4H-carborundum, pair made of carbon-site chlorine and silicon-site gallium, 4H polytype, charge +1, spin 1/2, on the hexagonal site of C and the hexagonal site of Si, about Cs symmetry, nucleus: Si with 4 C at 1.87 to 1.90 Å, 3.15 Å from the atom with the most spin, mean of 2 alike by hybrid DFT (HSE06) → ∫(ρ↑ − ρ↓) dV over the atom's Voronoi cell 0.014 electrons, s-projected spin magnetization within the atom's PAW sphere 0.003 electrons, p contribution to the site's PAW-sphere spin magnetisation 0.004 electrons, d contribution to the site's PAW-sphere spin magnetisation 0.001 electrons